Relaxed structures from a DFT study of In on Hf's site near the interface of amorphous HfO2 on amorphous InGa3Zn2O8

They can include metastable forms and reference structures, such as a clean host or a free molecule. Learned potentials proposed many of the starting structures, and made any amorphous part.

A periodic cell (Ga30Hf40In10O160Zn20), relaxed in r2SCAN:
260
Lattice="11 0 0 0 11 0 0 0 25.96" pbc="T T T"
Zn 7.02 5.208 0.002
Ga 0.823 4.848 0.241
O 6.306 8.597 0.207
O 0.501 1.269 0.344
O 4.255 0.047 0.561
Ga 1.865 9.33 0.576
Zn 4.645 1.962 0.839
O 4.849 4.752 0.812
O 0.456 8.121 0.889
O 3.53 8.529 0.904
O 10.216 5.868 1.048
O 4.509 6.165 1.004
In 9.678 2.371 1.112
O 1.842 5.51 1.693
Zn 7.239 1.061 1.765
O 7.158 5.731 1.838
In 9.993 9.799 1.848
Zn 6.939 7.726 1.894
O 3.058 2.116 2.029
Ga 4.621 9.811 1.983
O 1.2 10.405 1.957
Ga 1.378 1.329 2.098
O 0.436 3.002 2.342
Ga 0.611 6.814 2.316
O 8.837 8.06 2.269
O 5.823 2.221 2.432
O 9.235 0.716 2.458
Ga 8.905 5.512 2.549
O 6.391 10.44 2.482
O 8.726 3.621 2.553
Zn 2.668 3.89 2.638
Zn 5.962 4.205 2.764
In 3.535 6.738 2.864
O 5.235 8.047 3.031
O 1.846 7.967 3.115
O 3.61 10.417 3.419
O 4.223 4.793 3.524
Zn 4.236 1.338 3.556
O 10.631 5.82 3.563
Ga 1.771 9.791 3.764
Ga 0.15 4.045 3.869
O 10.487 9.593 3.978
O 1.257 0.798 4.064
Zn 8.214 2.765 4.235
Ga 6.878 10.654 4.236
O 8.234 6.144 4.263
O 1.834 3.961 4.546
In 9.19 7.99 4.491
In 10.186 0.629 4.619
O 6.647 3.732 4.791
Ga 5.726 8.016 4.803
O 7.295 8.983 4.894
O 10.094 3.042 5.045
O 3.065 6.533 5.035
O 8.09 0.885 5.052
O 3.803 2.283 5.161
Ga 3.368 4.719 5.282
Ga 7.266 5.287 5.534
O 5.696 0.231 5.564
O 1.774 9.328 5.594
O 5.868 6.444 5.682
In 2.048 1.472 5.954
Zn 5.312 2.949 6.103
Ga 2.716 7.879 6.15
O 4.546 8.599 6.258
O 9.827 7.978 6.48
O 10.996 0.426 6.616
Zn 0.152 9.374 6.726
Ga 7.198 0.633 6.838
Ga 10.559 3.509 6.821
Ga 4.665 10.354 6.839
O 4.231 4.467 6.91
O 1.263 2.914 7.24
O 8.02 5.168 7.216
O 10.637 5.288 7.187
O 3.098 0.148 7.352
O 6.482 2.238 7.448
Zn 5.649 7.184 7.417
Ga 9.212 6.632 7.588
O 9.396 2.476 7.792
O 2.031 7.49 7.799
O 8.522 10.697 7.784
O 6.041 10.509 8.085
Ga 10.012 0.735 8.242
O 7.444 7.599 8.207
Zn 0.97 5.899 8.338
In 7.785 3.564 8.639
O 0.479 9.847 8.691
Ga 4.256 4.638 8.812
Ga 7.564 9.375 8.801
O 4.578 6.64 8.91
Ga 2.283 10.392 8.854
Zn 1.773 2.663 9.019
Zn 5.47 1.563 9.069
O 3.819 2.839 9.177
O 10.252 6.904 9.238
Ga 2.9 7.413 9.485
O 3.568 9.212 9.506
O 6.082 4.594 9.58
O 2.409 5.467 9.636
O 1.987 0.8 9.972
O 7.168 2.034 10.046
Ga 10.788 8.708 10.02
O 9.921 1 10.123
O 8.995 9.306 10.149
In 6.378 6.636 10.155
O 6.437 8.911 10.371
O 8.873 4.175 10.488
O 4.874 0.636 10.634
O 1.423 7.887 10.642
Ga 9.572 5.891 10.692
O 1.118 3.151 10.754
Ga 4.852 9.838 10.761
Ga 8.278 0.92 11.008
Zn 0.528 0.463 11.16
In 3.4 1.977 11.18
O 8.155 6.88 11.198
Ga 1.856 4.791 11.423
Zn 7.191 3.487 11.5
O 3.57 4.021 11.69
O 0.001 5.359 11.706
Ga 7.954 8.819 11.672
O 5.129 6.712 11.847
O 0.131 9.632 11.886
In 10.248 3.131 11.979
O 7.647 10.678 12.212
O 8.312 2.099 12.501
Ga 4.752 5.092 12.504
Ga 1.164 8.072 12.523
O 4.526 9.357 12.46
O 2.891 0.981 12.94
O 0.027 1.324 12.861
O 2.133 6.364 12.861
O 6.239 4.129 12.975
Zn 5.718 8.027 13.237
O 1.347 3.786 13.319
O 10.61 7.442 13.437
O 7.607 8.265 13.378
Zn 10.379 10.431 13.468
Zn 3.453 10.236 13.681
O 9.746 4.178 13.811
Hf 0.251 5.542 13.868
Hf 7.413 0.819 14.073
Hf 1.619 2.021 14.07
O 2.121 8.645 14.108
O 4.299 5.267 14.354
Zn 8.939 7.511 14.544
O 5.738 2.031 14.697
Hf 3.167 6.921 14.728
O 8.911 10.692 14.728
Hf 5.711 4.021 15.03
O 4.909 7.948 14.999
O 0.474 10.725 15.093
O 8.485 2.151 15.332
O 6.103 10.62 15.292
O 1.651 5.665 15.386
O 3.081 2.52 15.496
O 7.294 5.076 15.59
O 10.055 5.973 15.613
O 3.272 10.62 15.566
O 0.473 2.149 15.753
Hf 9.101 4.118 15.784
Hf 9.947 0.855 16.097
Hf 4.596 1.015 16.103
O 7.937 7.915 16.162
Hf 1.551 9.45 16.167
Hf 6.144 8.871 16.448
O 2.677 7.656 16.636
O 10.974 8.112 16.749
O 5.398 3.941 17.037
O 10.932 4.11 17.037
Hf 1.825 3.003 17.147
Hf 0.662 6.205 17.089
O 10.06 10.392 17.516
O 5.912 1.194 17.625
O 5.452 7.173 17.571
O 8.418 4.277 17.713
Hf 6.817 5.618 17.815
Hf 9.11 8.494 17.762
O 9.507 1.843 17.88
O 3.463 1.872 17.888
O 7.458 9.692 17.94
O 2.128 10.09 17.917
O 2.147 4.832 18.044
O 4.919 9.69 17.982
Hf 3.652 8.072 18.453
O 1.014 1.801 18.569
O 8.208 6.843 18.692
Hf 5.241 2.842 18.8
Hf 10.027 3.655 18.884
O 10.724 5.765 18.916
O 1.621 7.512 19.03
Hf 6.361 10.931 19.226
Hf 10.031 0.431 19.253
Hf 2.61 0.514 19.314
O 6.057 4.757 19.449
O 10.088 8.437 19.589
O 3.807 6.457 19.71
O 6.884 2.086 19.78
O 4.572 0.939 19.997
Hf 1.745 5.624 19.957
O 3.196 9.396 20.127
O 8.329 10.799 20.139
O 0.724 10.78 20.176
O 8.816 4.53 20.259
O 4.111 3.459 20.402
O 0.674 3.918 20.354
O 9.792 2.096 20.474
Hf 9.432 6.49 20.459
Hf 0.933 8.772 20.549
O 6.107 9.74 20.97
O 2.278 1.631 21.127
Hf 4.707 5.317 21.192
Hf 7.588 3.248 21.263
O 0.366 6.791 21.313
O 8.005 7.653 21.341
Hf 0.478 2.32 21.557
O 2.613 5.617 21.804
Hf 8.088 9.6 21.782
Hf 4.324 9.042 21.855
Hf 4.139 2.002 21.954
O 6.599 4.88 22.02
O 10.246 9.473 21.976
O 5.261 7.159 22.066
O 2.209 8.449 22.228
O 6.175 2.116 22.432
O 9.099 5.7 22.492
O 4.096 10.96 22.469
O 4.21 3.95 22.868
O 8.621 2.835 22.962
Hf 7.214 6.618 22.975
Hf 1.565 6.772 23.137
O 0.349 0.933 23.247
O 0.362 3.497 23.164
O 7.202 8.649 23.527
O 8.608 10.769 23.462
Hf 10.609 10.144 23.791
O 3.045 1.726 23.983
Hf 9.544 4.396 23.968
O 0.175 8.182 24.047
O 4.283 8.96 23.994
Hf 7.032 2.093 24.32
O 5.972 0.242 24.482
O 3.091 6.406 24.486
Hf 3.806 10.892 24.513
O 0.242 5.81 24.607
O 5.75 5.985 24.585
Hf 1.167 2.206 24.667
Hf 4.083 4.466 24.744
O 8.422 6.356 24.8
O 1.844 10.223 24.931
Hf 7.397 9.976 25.04
O 5.362 2.865 25.214
O 7.984 3.734 25.199
Hf 4.646 7.558 25.34
O 2.261 3.846 25.429
Hf 10.045 7.34 25.495
O 10.611 3.51 25.584
O 9.417 9.418 25.599
O 7.99 1.009 25.91

A periodic cell (Ga60Hf79In21O320Zn40, charge +1), relaxed in HSE06:
520
Lattice="11 11 0 -11 11 0 0 0 25.96" pbc="T T T"
O -4.718 8.377 0.033
Ga 0.923 4.845 0.162
Ga 0.853 15.87 0.151
O 0.623 1.302 0.405
O 6.227 8.887 0.407
O 0.603 12.349 0.388
Ga -9.168 9.351 0.557
Ga 1.812 9.387 0.581
O 4.256 11.117 0.58
O -6.661 10.969 0.673
O 4.5 16.743 0.74
O 4.777 4.856 0.8
O -0.654 5.829 0.941
O 0.441 8.149 0.891
O -7.56 8.433 0.908
O 0.385 19.195 0.9
O 3.437 8.574 0.975
Zn -6.155 12.894 0.964
Zn 4.708 12.964 0.963
O -0.822 16.929 1.028
In -1.156 2.436 1.149
O 4.647 6.255 1.062
In -1.275 13.388 1.082
O -3.22 9.896 1.322
O 1.786 16.543 1.623
O 1.903 5.527 1.664
O -3.801 5.814 1.717
Zn -3.671 11.763 1.715
Zn 7.273 12.067 1.656
Zn 6.916 7.7 1.841
Zn -3.909 7.921 1.791
O -3.781 16.73 1.758
In -1.017 20.813 1.803
In -1.169 9.732 1.877
Ga 4.694 9.784 1.879
O -9.844 10.394 1.968
O 1.089 10.407 1.989
Ga -6.474 9.753 2.1
Ga -9.507 12.3 2.141
Ga 1.382 12.323 2.115
Zn 5.687 15.602 2.111
O -7.778 13.044 2.175
O 3.124 13.083 2.175
O -4.678 13.454 2.216
O 6.144 13.632 2.214
Ga 0.552 6.763 2.255
Ga 0.512 17.779 2.273
O -2.221 19.155 2.313
O 0.599 2.988 2.39
O -1.974 7.699 2.383
O 9.276 11.747 2.37
O 0.601 14.044 2.416
In 3.475 17.769 2.44
O -2.117 3.684 2.528
O -1.593 11.824 2.484
Zn -5.137 15.361 2.488
Ga -2.074 5.6 2.551
O -2.047 14.642 2.611
Ga -2.091 16.491 2.551
Zn 2.724 3.885 2.657
In 3.471 6.861 2.724
O 6.194 10.807 2.664
Zn 2.578 14.889 2.701
O -5.773 8.048 2.866
O 5.256 8.075 3.012
O -5.186 10.965 3.003
O 1.735 18.845 3.131
O 1.705 7.91 3.163
O 3.558 10.224 3.372
O 4.196 15.924 3.378
O 4.256 4.897 3.494
O -0.348 5.745 3.529
O -7.614 10.155 3.499
O -0.429 16.813 3.562
Ga 1.723 9.726 3.709
Zn -6.871 12.001 3.687
Zn 3.856 12.075 3.719
Zn -3.289 13.662 3.731
Zn 7.561 13.906 3.672
Ga -9.435 9.654 3.763
Ga 0.218 4.032 3.896
Ga 0.146 15.064 3.913
O -0.802 9.632 4.021
O -0.589 20.648 3.971
O 1.258 11.736 4.1
O -9.797 11.779 4.086
O -2.837 17.134 4.237
O -2.756 5.989 4.333
Ga 6.811 10.68 4.359
In -1.968 7.928 4.527
Ga -4.222 10.601 4.493
In -0.86 11.733 4.51
In 10.125 11.781 4.511
In -1.915 19.011 4.452
O 1.93 4.11 4.573
O 1.869 15.337 4.569
Ga -5.584 7.858 4.726
O -3.913 8.836 4.717
Ga 5.625 7.981 4.797
O 7.206 8.974 4.851
O -2.949 11.959 4.944
O 8.055 12.001 4.891
O -4.408 14.648 4.938
O 3.488 17.919 4.898
O -0.755 2.95 5.023
O 3.269 6.778 4.973
O -0.743 13.932 5.054
O 6.587 14.582 5.115
Ga 3.424 4.969 5.23
Ga 3.447 16.074 5.177
O -7.227 12.932 5.274
O 3.647 13.005 5.312
Ga -3.772 16.235 5.509
Ga -3.771 5.192 5.589
O 1.692 9.352 5.562
O 1.645 20.297 5.608
O -5.094 6.426 5.731
O 5.878 6.448 5.714
O 5.838 11.268 5.818
O -5.079 11.21 5.993
In -9.036 12.295 6.005
In 1.9 12.234 6.087
Zn -5.854 13.918 6.132
Ga 2.75 8.01 6.162
Zn 5.055 13.925 6.19
Ga 2.781 19.025 6.167
O 4.577 8.679 6.305
O -6.413 8.69 6.368
O -1.234 18.883 6.413
O -1.229 7.885 6.463
O -0.182 0.326 6.551
Zn 0.054 9.308 6.646
O -0.159 11.315 6.559
Ga 7.425 12.075 6.712
Zn 0.033 20.318 6.694
Ga -0.538 3.4 6.795
Ga -3.515 12.066 6.797
Ga -0.55 14.381 6.826
O 4.058 15.542 6.847
O 4.113 4.486 6.873
Ga 4.763 10.392 7.018
Ga -6.241 10.382 7.121
O -3.034 16.175 7.216
O 1.075 2.647 7.308
O -0.434 5.145 7.28
O -3.036 5.181 7.297
O -0.452 16.129 7.302
Zn -5.326 7.228 7.431
Zn 5.652 7.195 7.436
O -7.949 11.026 7.389
O 3.061 10.999 7.398
O 1.051 13.636 7.352
O -4.636 13.33 7.54
O 6.325 13.29 7.548
O -1.898 2.338 7.563
Ga -1.857 6.609 7.631
O -1.894 13.292 7.585
Ga -1.861 17.612 7.59
O 8.316 10.757 7.724
O 2.057 18.41 7.727
O 2.024 7.476 7.753
O -2.647 10.723 7.78
O -3.576 7.643 8.223
O 7.416 7.634 8.199
Ga -1.045 11.602 8.219
Ga 9.902 11.66 8.172
Zn 0.925 5.903 8.301
Zn 0.933 16.882 8.294
O 5.817 10.411 8.494
O -5.187 10.419 8.608
In -3.308 3.587 8.677
O 0.417 9.832 8.663
In -3.29 14.612 8.664
O 0.433 20.796 8.656
Ga 4.219 4.649 8.794
Ga 7.451 9.411 8.804
Ga 4.208 15.668 8.789
O 4.542 6.646 8.902
O -6.446 6.654 8.902
Ga -3.538 9.402 8.857
Ga -8.783 10.343 8.894
Ga 2.231 10.335 8.915
Zn 1.784 2.641 9.028
Zn 1.79 13.669 9.053
O -0.789 6.891 9.22
Zn -5.516 12.544 9.175
Zn 5.488 12.489 9.156
O -7.214 13.857 9.173
O 3.785 13.866 9.158
O -0.794 17.899 9.196
Ga 2.854 7.386 9.473
Ga 2.86 18.388 9.464
O 2.376 5.46 9.605
O -7.525 9.18 9.572
O 3.474 9.17 9.606
O -4.967 15.638 9.552
O 6.02 15.628 9.559
O 2.381 16.454 9.614
Ga -0.264 8.7 10.015
O -9.037 11.773 9.977
O 1.974 11.778 9.98
O -1.085 11.982 10.04
O 9.901 11.983 10.008
Ga -0.271 19.693 10.002
O -2.043 9.313 10.129
O 8.943 9.326 10.088
O 7.175 13.047 10.082
O -3.81 13.058 10.073
In -4.675 6.629 10.204
In 6.326 6.64 10.197
O -2.133 4.155 10.445
O 6.42 8.842 10.438
O -2.135 15.171 10.427
O -4.57 8.823 10.473
O 1.343 7.835 10.609
O 1.347 18.831 10.604
Ga -1.444 5.862 10.683
Ga -6.124 9.885 10.681
Ga 4.861 9.858 10.717
Ga -1.439 16.874 10.666
O 1.116 3.146 10.755
O -6.15 11.703 10.776
O 4.846 11.672 10.752
O 1.1 14.152 10.768
Ga -2.687 11.941 11.008
Ga 8.313 11.935 11.001
Zn -10.522 11.444 11.12
Zn 0.501 11.461 11.144
O -2.847 17.871 11.148
O -2.852 6.853 11.17
In -7.669 12.984 11.214
In 3.356 12.982 11.206
Ga 1.841 4.793 11.413
Ga 1.838 15.793 11.427
Zn -3.759 14.48 11.55
Ga 7.951 8.818 11.648
Zn 7.247 14.474 11.562
O 3.537 4.014 11.692
O -0.023 5.326 11.694
Ga -3.047 8.806 11.677
O 3.533 15.003 11.702
O -0.034 16.336 11.697
O 0.079 20.594 11.837
O -5.91 6.663 11.877
O 5.096 6.672 11.871
O 0.102 9.608 11.852
In -0.715 3.144 12.033
In -0.724 14.154 12.04
O -3.304 10.688 12.198
O 7.693 10.685 12.189
O -6.471 9.369 12.389
O 4.541 9.364 12.424
Ga 4.724 5.057 12.531
Ga 1.135 8.037 12.499
O -2.634 13.108 12.489
O 8.372 13.096 12.489
Ga 4.725 16.048 12.533
Ga 1.137 19.032 12.492
O 0.001 1.287 12.811
O 2.111 6.322 12.823
O -0.007 12.3 12.824
O 2.107 17.317 12.828
O -8.17 11.948 12.933
O 2.826 11.953 12.923
O -4.774 15.115 12.971
O 6.222 15.102 12.977
Zn 5.716 8.041 13.21
Zn -5.305 8.052 13.198
O 1.283 3.724 13.331
O 7.615 8.247 13.339
O 1.278 14.732 13.334
O -0.407 7.409 13.408
O -3.4 8.244 13.362
O -0.399 18.417 13.422
Zn -0.608 10.422 13.463
Zn 10.39 10.411 13.458
Zn -7.544 10.212 13.632
Zn 3.448 10.221 13.638
O -1.286 4.194 13.808
O -1.293 15.202 13.819
Hf 0.251 5.523 13.87
Hf 0.246 16.527 13.879
Hf 1.571 1.945 14.096
O 2.109 8.617 14.058
Hf -3.586 11.792 14.084
Hf 7.416 11.794 14.084
Hf 1.569 12.951 14.097
O 2.111 19.611 14.058
O 4.302 5.239 14.374
O 4.297 16.236 14.375
Zn -2.08 7.468 14.531
Zn -2.077 18.48 14.526
Hf 3.178 6.922 14.71
O -2.07 10.682 14.72
O 8.927 10.677 14.717
O -5.266 13.017 14.705
O 5.731 13.018 14.711
Hf 3.176 17.915 14.715
O -6.084 7.932 14.975
O 4.925 7.926 14.976
Hf -5.26 15.008 15.04
Hf 5.733 15.008 15.048
O -10.475 10.771 15.06
O 0.535 10.796 15.06
O -4.873 10.606 15.272
O 6.127 10.611 15.272
O -2.53 13.129 15.328
O 8.477 13.124 15.328
O 1.659 5.679 15.365
O 1.655 16.672 15.376
O -7.701 10.571 15.533
O 3.298 10.576 15.532
O -7.965 13.443 15.494
O 3.03 13.444 15.495
O -3.679 5.047 15.596
O -0.927 5.943 15.612
O -3.675 16.046 15.604
O -0.927 16.943 15.623
O 0.4 13.204 15.748
O 0.416 2.171 15.756
Hf -1.871 4.084 15.801
Hf -1.865 15.081 15.814
Hf -1.057 11.849 16.098
Hf 9.943 11.837 16.098
Hf -6.398 11.978 16.102
Hf 4.592 11.985 16.107
O -3.047 7.894 16.156
Hf -9.429 9.444 16.154
Hf 1.564 9.451 16.151
O -3.048 18.894 16.152
Hf -4.841 8.843 16.44
Hf 6.158 8.854 16.433
O 2.705 7.676 16.598
O 2.698 18.663 16.608
O -0.008 8.101 16.714
O -0.008 19.102 16.725
O -0.048 4.103 17.047
O -5.59 14.933 17.029
O 5.403 14.941 17.037
Hf 1.828 2.977 17.147
Hf 0.675 6.191 17.079
Hf 1.818 13.988 17.15
O -0.051 15.116 17.069
Hf 0.673 17.194 17.091
O -0.914 10.378 17.492
O 10.091 10.373 17.497
O -5.522 7.159 17.555
O 5.481 7.173 17.557
O -5.069 12.169 17.612
O 5.926 12.201 17.611
O -2.56 4.257 17.713
Hf -1.871 8.48 17.748
O -2.56 15.273 17.731
Hf -1.876 19.483 17.745
Hf -4.157 5.598 17.816
Hf -4.159 16.607 17.808
O -1.476 1.823 17.876
O -3.523 9.671 17.916
O 4.931 9.696 17.93
O 7.474 9.682 17.905
O -8.847 10.067 17.9
O 2.133 10.098 17.884
O -1.481 12.837 17.869
O -7.51 12.853 17.877
O 3.476 12.87 17.88
O 2.166 4.814 18.007
O -6.062 9.671 17.952
O 2.159 15.821 18.03
Hf -7.327 8.058 18.443
Hf 3.673 8.062 18.435
O 1.029 12.774 18.549
O 1.046 1.763 18.555
O -2.762 6.826 18.679
O -2.773 17.837 18.69
Hf -5.727 13.812 18.783
Hf 5.249 13.833 18.803
Hf -0.946 3.634 18.892
O -0.247 5.741 18.909
Hf -0.952 14.65 18.908
O -0.257 16.761 18.93
O 1.651 7.493 18.983
O 1.643 18.499 19.01
Hf -4.602 10.906 19.224
Hf 6.375 10.931 19.195
Hf -0.94 11.417 19.236
Hf 10.058 11.41 19.244
Hf -8.344 11.484 19.305
Hf 2.638 11.494 19.307
O -4.909 15.729 19.431
O 6.085 15.731 19.441
O -0.869 8.409 19.551
O -0.893 19.428 19.564
O 3.826 6.429 19.662
O 3.822 17.434 19.682
O -4.092 13.068 19.778
O 6.885 13.08 19.798
Hf 1.773 5.606 19.921
Hf 1.758 16.613 19.941
O -6.387 11.904 19.983
O 4.593 11.944 19.977
O -7.762 9.384 20.112
O 3.225 9.403 20.078
O -2.636 10.781 20.122
O 8.338 10.791 20.098
O -10.242 10.769 20.165
O 0.751 10.766 20.166
O 0.724 3.88 20.324
O -2.147 4.508 20.257
O 0.704 14.899 20.35
O -2.136 15.528 20.306
Hf -1.535 6.484 20.443
O -1.151 13.075 20.44
O -6.828 14.418 20.39
O 4.141 14.462 20.417
O -1.139 2.063 20.455
Hf 0.96 8.749 20.515
Hf -1.567 17.503 20.462
Hf 0.95 19.764 20.52
O 6.113 9.748 20.918
O -4.858 9.733 20.956
O -8.65 12.575 21.126
O 2.31 12.621 21.106
Hf 4.732 5.297 21.155
Hf 4.712 16.329 21.195
O 0.412 6.767 21.271
O -2.941 7.666 21.325
Hf -3.424 14.249 21.259
Hf 7.57 14.28 21.256
O 0.371 17.798 21.302
O -2.988 18.661 21.344
Hf 0.552 2.276 21.52
Hf 0.516 13.284 21.542
O 2.66 5.562 21.744
Hf 8.058 9.605 21.745
Hf -2.884 9.612 21.814
O 2.622 16.643 21.777
Hf -6.639 9.04 21.868
Hf 4.343 9.044 21.857
O -0.764 20.47 21.931
O -4.391 4.909 21.987
O -5.716 7.178 22.03
O 5.261 7.157 22.013
O -0.718 9.437 21.953
Hf -6.792 12.971 21.956
Hf 4.157 13.014 21.961
O -4.382 15.893 21.993
O 2.284 8.405 22.141
O 2.224 19.468 22.196
O -1.879 5.678 22.472
O -6.767 10.946 22.525
O 4.119 10.981 22.459
O -4.764 13.101 22.464
O 6.169 13.183 22.481
O -1.915 16.75 22.569
O -6.751 14.908 22.832
O -2.373 2.819 22.933
Hf -3.753 6.657 22.943
O -2.296 13.798 22.887
O 4.201 14.99 22.886
Hf -3.843 17.652 22.988
O 0.43 3.422 23.14
Hf 1.659 6.733 23.09
O 0.455 14.482 23.149
Hf 1.578 17.805 23.101
O 0.397 0.897 23.236
O 0.39 11.943 23.244
O 8.607 10.757 23.419
O -3.762 8.665 23.508
O 7.088 8.729 23.473
O -2.327 10.746 23.486
Hf -0.433 21.16 23.724
Hf -0.317 10.121 23.754
Hf -1.364 15.333 23.85
Hf -1.361 4.348 23.888
O 0.37 8.172 23.993
O -6.72 8.918 24.02
O 4.287 9.007 23.958
O -7.859 12.684 23.993
O 3.109 12.751 23.977
O 0.22 19.244 24.052
Hf -3.889 13.124 24.36
Hf 7.039 13.196 24.351
O 3.066 17.373 24.425
O 0.306 5.754 24.493
O -5.209 5.946 24.48
O 5.747 5.941 24.503
O 3.07 6.28 24.467
Hf 3.85 10.893 24.51
O 5.971 11.344 24.512
Hf -7.048 10.864 24.562
O 0.229 16.838 24.57
Hf 1.264 2.139 24.664
Hf 4.147 4.436 24.703
O -2.499 6.494 24.744
O -4.893 11.249 24.664
Hf 1.238 13.19 24.662
Hf 4.108 15.501 24.759
O -2.697 17.708 24.847
Hf 7.365 10.005 24.995
O -9.034 10.304 24.989
O 1.851 10.306 24.957
O -2.988 14.898 25.013
O -2.945 3.824 25.131
Hf -3.471 9.907 25.148
Hf -6.358 7.453 25.349
In 4.587 7.564 25.34
O -5.58 13.861 25.28
O 2.323 3.779 25.431
Hf -0.793 7.323 25.39
O 5.405 14.034 25.384
O -0.315 3.474 25.544
O -1.4 9.361 25.458
O 2.305 14.83 25.464
Hf -0.952 18.381 25.452
O 9.395 9.478 25.604
O -0.359 14.532 25.566
Zn -3.79 5.414 25.811
Zn -3.9 16.351 25.841
O 8.021 12.048 25.851
O -2.774 12.261 25.89
